When H at an interstitial site in low-density amorphous InGaZnO4, ρ = 4.75 g cm⁻³ (mean over sites) is calculated with HSE06 (relaxed in HSE06) + transition-state theory with r²SCAN prefactors (remark: a learned potential made the glass; not checked against measurements; in r2SCAN it would probably ionise first at some sites; a larger cell would probably lower r2SCAN's barrier at some sites), the log10 of the rate in Hz at 100 °C for the lowest-barrier hop that takes H off a metal and into a hydroxyl, charge -1 is -1.8, the log10 of the rate in Hz at 250 °C for the lowest-barrier hop that takes H off a metal and into a hydroxyl, charge -1 is 2.5 and the log10 of the rate in Hz at 400 °C for the lowest-barrier hop that takes H off a metal and into a hydroxyl, charge -1 is 4.9.
When O vacancy in amorphous Ga–Zn–O with a cation ratio Ga:Zn of 1:1 (mean over sites) is calculated with HSE06 (relaxed in HSE06) + transition-state theory with r²SCAN prefactors (remark: a learned potential made the glass; not checked against measurements), the lg(k/s⁻¹) of lowest-barrier vacancy hopping at 100 °C in charge state +2 is 2.5, the lg(k/s⁻¹) of lowest-barrier vacancy hopping at 250 °C in charge state +2 is 5.5 and the lg(k/s⁻¹) of lowest-barrier vacancy hopping at 400 °C in charge state +2 is 7.2.
We ran HISS + transition-state theory with r²SCAN prefactors on an O vacancy holding one H in amorphous In-Ga oxide (In:Ga = 1:5) (mean over sites) (remark: a learned potential made the glass; not checked against measurements) and found that its base-10 logarithm of the transition-state-theory rate (per second) of the lowest-barrier H hop between metal neighbors, q = +1, 100 °C is -8.4, its base-10 logarithm of the transition-state-theory rate (per second) of the lowest-barrier H hop between metal neighbors, q = +1, 250 °C is -2.2 and its base-10 logarithm of the transition-state-theory rate (per second) of the lowest-barrier H hop between metal neighbors, q = +1, 400 °C is 1.2.
We ran DD-PBE0 + transition-state theory with r²SCAN prefactors on H interstitial in amorphous Ga-Zn-O (Ga:Zn = 1:5) (mean over sites) (remark: a learned potential made the glass; not checked against measurements; a larger cell would probably lower r2SCAN's barrier at most sites) and found that its log10 of the rate in Hz at 100 °C for the lowest-barrier hop that takes H off a metal and into a hydroxyl, charge -1 is -0.7, its log10 of the rate in Hz at 250 °C for the lowest-barrier hop that takes H off a metal and into a hydroxyl, charge -1 is 3.2 and its log10 of the rate in Hz at 400 °C for the lowest-barrier hop that takes H off a metal and into a hydroxyl, charge -1 is 5.5.
We ran HSE06 + transition-state theory with r²SCAN prefactors on a V_O filled by one H in amorphous In-Ga-O, In:Ga = 2:1 (mean over sites) (remark: a learned potential made the glass; not checked against measurements; in r2SCAN it would probably ionise first at some sites) and found that its base-10 logarithm of the transition-state-theory rate (per second) of the lowest-barrier H hop between metal neighbors, q = +1, 100 °C is -10.0, its base-10 logarithm of the transition-state-theory rate (per second) of the lowest-barrier H hop between metal neighbors, q = +1, 250 °C is -3.3 and its base-10 logarithm of the transition-state-theory rate (per second) of the lowest-barrier H hop between metal neighbors, q = +1, 400 °C is 0.5.
When a V_O filled by one H in amorphous In-Ga-O, In:Ga = 1:2 (mean over sites) is calculated with HSE06 + transition-state theory with r²SCAN prefactors (remark: a learned potential made the glass; not checked against measurements), the base-10 logarithm of the transition-state-theory rate (per second) of the lowest-barrier H hop between metal neighbors, q = +1, 100 °C is -5.7, the base-10 logarithm of the transition-state-theory rate (per second) of the lowest-barrier H hop between metal neighbors, q = +1, 250 °C is -0.3 and the base-10 logarithm of the transition-state-theory rate (per second) of the lowest-barrier H hop between metal neighbors, q = +1, 400 °C is 2.7.
We ran HISS + transition-state theory with r²SCAN prefactors on O vacancy in amorphous Ga–Zn–O with a cation ratio Ga:Zn of 1:2 (mean over sites) (remark: a learned potential made the glass; not checked against measurements) and found that its lg(k/s⁻¹) of lowest-barrier vacancy hopping at 100 °C in charge state +2 is 2.2, its lg(k/s⁻¹) of lowest-barrier vacancy hopping at 250 °C in charge state +2 is 5.4 and its lg(k/s⁻¹) of lowest-barrier vacancy hopping at 400 °C in charge state +2 is 7.1.
When an O vacancy holding two H in amorphous In-Ga-Zn oxide (In:Ga:Zn = 1:2:1) (mean over sites) is calculated with HISS + transition-state theory with r²SCAN prefactors (remark: a learned potential made the glass; not checked against measurements), the base-10 logarithm of the transition-state-theory rate (per second) of the lowest-barrier H hop between metal neighbors, q = 0, 100 °C is 3.1, the base-10 logarithm of the transition-state-theory rate (per second) of the lowest-barrier H hop between metal neighbors, q = 0, 250 °C is 5.8 and the base-10 logarithm of the transition-state-theory rate (per second) of the lowest-barrier H hop between metal neighbors, q = 0, 400 °C is 7.4.